Calculated properties

1. amorphous 2:3:1 indium-gallium-zinc oxide, In atom (bonded to 6 O; 3.11 Å from the defect) at an O vacancy holding two H (charge +2; as one H on metal and a hydroxyl; the missing O was bonded to 2 In, 1 Ga and 1 Zn; nearest metals Ga at 1.8 Å, In at 2.2 Å, Zn at 2.5 Å, In at 2.5 Å and In at 3.6 Å): HSE06 on r²SCAN geometries (remark: such values missed their lab check, which had only other elements; a learned potential made the glass) ¹¹⁵In C_Q 219 MHz
2. a shorted capacitor of wurtzite AlN (0001) between Si-ended NiSi2(111) electrodes, 8 cation planes thick, fluorite-type NiSi2 strained to fit the film, abrupt single-domain model: r²SCAN+rVV10 (remark: not checked against measurements; the electrode is strained by up to 5.8%; an electrode reconstructed) polarization along the film normal for the mid-film geometry at zero electric field, with respect to the layered hexagonal structure 137.9 μC cm⁻², electric displacement D at the film center 140.3 μC cm⁻², out-of-plane strain at the film center relative to bulk with the same in-plane lattice parameters 0.3 %
3. AbC BaC-stacked antiparallel heterobilayer of SnS₂ on HfS₂, stacking listed bottom to top, anions in uppercase, layers strained to a common in-plane lattice constant: HSE06 on r²SCAN+rVV10 geometries (remark: not checked against measurements) absolute Γ-point VBM position (referenced to the vacuum above) -7.082 eV, share of the VBM partial charge density in layer 1 from the bottom 99 %, share of the VBM partial charge density in layer 2 from the bottom 1 %, CBM at M vs. vacuum (top surface) -5.056 eV, projected weight of the lowest-energy conduction band state on layer 1 from the bottom 66 %, projected weight of the lowest-energy conduction band state on layer 2 from the bottom 34 %
4. amorphous Ta2O5 with 4.7 OH per nm², reaction Ru(EtCp)2 → Ru(EtCp)* + EtCp* (Ru(EtCp)2 = bis(ethylcyclopentadienyl)ruthenium), 1.27 nm² cell: HSE06-D3(BJ)//r²SCAN+rVV10 (remark: not checked against measurements; one patch of a glass that a learned potential made; the slab has a lower form) energy of the adsorbed products relative to the separated reactants 1.12 eV
5. clean Si(100)-p(2×2) with buckled dimers vs. amorphous HfO₂ with 6.7 OH/nm², initial uptake of SiH4 with no inhibitor, partial pressure of the precursor: 10 Pa: transition-state theory on optB88-vdW//r²SCAN+rVV10 (no better than guessing on published processes) (remark: r2SCAN+rVV10 missed its lab check on sticking probabilities; first steps on ideal surfaces, not a film's selectivity; one patch of a glass that a learned potential made; this approach missed its lab check on selectivity) rate of uptake on bare silicon normalised to that on HfO₂ (log10 of the ratio, 400 °C) 3.6, rate of uptake on bare silicon normalised to that on HfO₂ (log10 of the ratio, 500 °C) 3.1
6. amorphous 2:1:2 indium-gallium-zinc oxide, Zn atom (neighbours O at 1.86, 1.90 and 1.97 Å; nearest metal Ga at 2.83 Å; 2.01 Å from the defect) at an O vacancy (charge +1; the missing O was bonded to 1 In, 1 Ga and 1 Zn; nearest metals Ga at 1.7 Å, Zn at 2.0 Å, In at 2.1 Å, In at 3.3 Å and Zn at 3.4 Å): r²SCAN (remark: not checked against measurements; a learned potential made the glass; the structure isn't a minimum in HSE06; the isotropic part lacks core polarization; this form is never the stable one in HSE06) ⁶⁷Zn isotropic hf coupling 13.3 MHz, zinc-67 principal hyperfine parameter A of smallest magnitude 3.1 MHz, zinc-67 principal hyperfine parameter A of intermediate magnitude 10.1 MHz, principal ⁶⁷Zn hyperfine coupling constant of largest magnitude 26.6 MHz
7. Al(CH₃)₂Br on Al/Sc-terminated Al₃Sc(111): rev-vdW-DF2 (remark: this method missed its lab check on binding energies; some starts fell apart, so it may be short-lived) harmonic ΔG_ads at 200 °C, 10 Pa -0.13 eV, harmonic ΔG_ads at 300 °C, 10 Pa 0.14 eV, harmonic ΔG_ads at 400 °C, 10 Pa 0.41 eV
8. As + I system (two neutral atoms in free space), pair energy minus the sum of the isolated-atom energies, lowest state found: scalar-relativistic r²SCAN (remark: not checked against measurements) E_int at R = 0.3 Å 10342.0 eV, E_int at R = 0.35 Å 7017.4 eV, E_int at R = 0.4 Å 4927.6 eV, E_int at R = 0.45 Å 3467.5 eV, E_int at R = 0.5 Å 2511.0 eV, E_int at R = 0.6 Å 1423.1 eV
9. gas-phase dissociation CrMe2 → CrMe + CH3: r²SCAN-D4//ωB97X-D3(BJ) (remark: not checked against measurements) bond dissociation energy at 0 K 1.93 eV
10. bare m-HfO₂(-111) surface, recoil ejection of Hf from the surface, momentum imparted along the outward normal to Hf lying 0.91 Å below the uppermost atom and held to the surface by 6 Hf-O bonds, 1.31 nm² surface cell at 0 K: r²SCAN (remark: on a coarse k-mesh that may miss the band edges) calculated slab band gap before the recoil 4.60 eV
11. amorphous In-Zn mixed oxide with a molar In-to-Zn ratio of 5:1, O atom (bonded to 4 In; 2.65 Å from the defect) at interstitial H (charge +1; as a hydroxyl; nearest metals In at 2.5 Å, In at 2.7 Å, In at 2.8 Å, In at 2.8 Å and In at 2.9 Å): LAK on r²SCAN geometries (remark: such values missed their lab check; a learned potential made the glass) nuclear quadrupole coupling constant C_Q of ¹⁷O -1.66 MHz
12. clean α-Al₂O₃(0001) surface, etch step *Al + *OH + HF(g) → *Al-F + H2O(g) (HF turning OH into H2O; once the site has reacted with 1 HF), simulation cell with a 1.37 nm² cross-section parallel to the surface: HSE06-D3(BJ)//r²SCAN+rVV10 (remark: not checked against measurements; a better way to the gas may need less; a surface atom is also pulled from its site) product desorption energy 1.27 eV
13. gaseous InMe3(OH2)⁺, doublet, cation of: aquatrimethylindium: ωB97X-D3(BJ) max. bond angle C-In-O 97 degrees
14. gas-phase dissociative ionization e⁻ + InH(OiPr) → In(OiPr) + H⁺ + 2 e⁻: ωB97M-V//ωB97X-D3(BJ) (remark: not checked against measurements) thermochemical onset at 0 K 14.36 eV
15. 4H-SiC [P6₃mc], rhodium atom occupying a silicon lattice site, at a hexagonal (h) Si lattice site, total spin moment 1 μB in the 0 charge state and 2 μB in the -1 charge state: HSE generalised configuration coordinate offset ΔQ between the 0 and -1 charge states 0.75 amu^½ Å, max. atomic displacement, 0/-1 0.08 Å
16. Si₂Cl₆(ads) → SiCl₂SiCl₃(ads) + Cl(ads) on Ni-terminated δ-Ni₂Si(100) (axes b < a < c): r²SCAN+rVV10//rev-vdW-DF2 (remark: not checked against measurements; a pose with a barely broken bond is lower) surface reaction energy ΔE, each adsorbate in its own cell -1.72 eV
17. gas-phase dissociation Ge(CH2tBu)Cl3⁻ → Ge(CH2tBu)Cl2 + Cl⁻: ωB97M-V//ωB97X-D3(BJ) (remark: not checked against measurements) fragmentation energy at 0 K 1.64 eV
18. CH₃CH(CH₃)OH(ad) → CH₃CH(CH₂)OH(ad) + H(ad) on EtCp/Ru(0001) (EtCp precoverage 1.9 × 10¹⁴ cm⁻²), 1.59 nm² of surface per periodic cell: optB88-vdW//rev-vdW-DF2 (remark: the same calculation in rev-vdW-DF2 missed its lab check on clean surfaces' barriers; the clean surface's cell may differ in width) ΔΔE_TS (covered − clean, each vs. gas phase) 0.37 eV
19. TiAl [P4/mmm], intrinsic superlattice stacking fault (S-ISF) on (111), R = 1/6[11-2]: LDA on r²SCAN geometries (remark: the same calculation in r2SCAN missed its lab check) fault energy per unit area 165 mJ/m²
20. bare W(110), reaction Mo(cht)(CO)3 → Mo(cht)(CO)2* + CO* (Mo(cht)(CO)3 = tricarbonyl(cycloheptatriene)molybdenum), 1.13 nm² cell: r²SCAN+rVV10 (remark: this method missed its lab check on barriers) saddle-point energy relative to the isolated reactants -6.07 eV
21. isolated Ru adatom on the clean (010) surface of NiSi (space group Pnma, shortest axis b): rev-vdW-DF2 (remark: the same calculation in r2SCAN+rVV10 missed its lab check on barriers; probably depends on the cell's size; the thin slab distorts; the surface is metastable, as it has a lower form) hopping diffusion barrier E_hop along the lowest-barrier direction 1.893 eV, second-lowest directional hopping barrier for surface diffusion 3.364 eV
22. Na + Mo system (two neutral atoms in free space), lowest electronic state found, classical scattering, repulsive part of the potential, vs. center-of-mass energy: scalar-relativistic Hartree-Fock (remark: not checked against measurements) momentum-transfer cross section at 100 eV 3.56 Å², momentum-transfer cross section at 300 eV 1.94 Å², momentum-transfer cross section at 1000 eV 0.956 Å², momentum-transfer cross section at 3000 eV 0.448 Å²
23. amorphous SiO₂ with 4.1 OH/nm², reaction [C2H3O2]* + Ru(chd)(CO)3 → [C2H3O2]Ru(chd)(CO)2* + CO (Ru(chd)(CO)3 = tricarbonyl(1,3-cyclohexadiene)ruthenium) at a full inhibitor layer of acetic acid (bound by AcOH + OH* → C2H3O2* + H2O; 3.4 per nm²), less one molecule per cell,, supercell area 1.45 nm², p_gas = 10 Pa: transition-state theory on ωB97M-V//r²SCAN+rVV10 (remark: not checked against measurements; from a constrained structure, not a true saddle; one patch of a glass that a learned potential made; the slab has a lower form; with estimated vibrations) log10 of the site-normalized net reaction rate in s⁻¹ at 150 °C, with competing channels neglected -11.9, log10 of the site-normalized net reaction rate in s⁻¹ at 250 °C, with competing channels neglected -9.6, log10 of the site-normalized net reaction rate in s⁻¹ at 350 °C, with competing channels neglected -8.0
24. gas-phase dissociation ZrCpF3 → ZrCpF2 + F: ωB97M-V//ωB97X-D3(BJ) (remark: not checked against measurements) bond dissociation energy at 0 K 6.44 eV
25. amorphous Si3N4 with 4.3 NH2 and 4.3 NH per nm², reaction WF6 → WF5* + F* (opening one of the surface's Si-N bonds), 1.16 nm² cell, gas at 10 Pa: transition-state theory on optB88-vdW//r²SCAN+rVV10 (remark: r2SCAN+rVV10 missed its lab check on sticking probabilities; a higher saddle may lie on the way; an unconfirmed saddle; its edge-sharing tetrahedra may be unusually reactive; one patch of a glass that a learned potential made; the slab has a lower form; with estimated vibrations) base-10 logarithm of the reverse rate coefficient in s⁻¹ at 250 °C 1.6
26. diamond cubic Si [Fd-3m], complex of copper in an interstitial position and a substitutional zinc impurity, charge 0, spin 1/2, about Cs symmetry, nucleus: Zn with 4 Si at 2.27 to 2.55 Å and 1 Cu at 2.32 Å, part of the defect, 2.55 Å from the atom with the most spin: r²SCAN on HSE06 geometries local spin population from Voronoi analysis 0.082 electrons
27. aqueous species Ru(H₂O)₆²⁺, singlet octahedral complex: B3LYP-D4/C-PCM with no outer waters d(O–H) of the most positively charged hydrogen 0.972 Å, zero-point energy correction 397.6 kJ/mol, ν_sym(Ru–ligand) in the harmonic approximation 395 cm-1, Ru coordination number 6
28. amorphous InGaZnO₄ cooled from the melt at 3 K/ps, Ga atom (bonded to 4 O; 2.73 Å from the defect) at an O vacancy (charge +2; the missing O was bonded to 1 In and 2 Ga; nearest metals Ga at 2.4 Å, Zn at 2.7 Å, Ga at 2.7 Å, In at 2.8 Å and Zn at 2.8 Å): r²SCAN (remark: such values missed their lab check; a learned potential made the glass) ⁷¹Ga NMR quadrupolar coupling parameter C_Q 18.9 MHz, quadrupolar asymmetry parameter ηQ 0.60
29. dissociation step [Sc(OH)₂(H₂O)₄]⁺ = [Sc(OH)₃(H₂O)₃] + H⁺ (aqueous): r²SCAN-D4/SMD//B3LYP-D4 with 12 explicit outer waters (remark: the same calculation in ωB97M-V/SMD missed its lab check; the method's mean absolute error on like measurements is 2.6 log units) pKa value at 25 °C 6.1
30. decomposition of adsorbed Al(C₂H₅)F₂ to adsorbed AlF₂ and adsorbed C₂H₅ on Al/Ir-terminated IrAl(110): optB88-vdW//rev-vdW-DF2 (remark: the same calculation in rev-vdW-DF2 missed its lab check; the saddle has no imaginary mode on a rigid slab; an earlier saddle may be higher) intrinsic activation energy of the surface step, from the adsorbed reactant 0.33 eV, Ea,app (from the gas-phase reactant) -1.90 eV
31. gaseous PF2, name: phosphorus difluoride: B2GP-PLYP-D3(BJ)//ωB97X-D3(BJ) (remark: not checked against measurements) vertical IE 9.14 eV, first adiabatic ionization energy 8.88 eV, electron affinity (vertical) 0.41 eV, adiabatic electron affinity EA_ad 0.64 eV, vertical photodetachment energy of the anion 0.87 eV
32. the gas-phase dissociative electron attachment e⁻ + TeOCl → TeO⁻ + Cl: ωB97M-V//ωB97X-D3(BJ) (remark: not checked against measurements) thermochemical onset at 0 K 0.81 eV